DFT results

hafnium (Hf) (P6$_3$/mmc, #194), vacancy-mediated zirconium diffusion, substitutional on the Hf site, paired with V_Hf by r2SCAN meta-GGA -> Zr magnetic moment in the lowest-energy configuration 0 Bohr magnetons, relaxation volume in the lowest-energy state -7.1 Å3, shortest Zr-Hf distance in the lowest-energy state 3.12 angstrom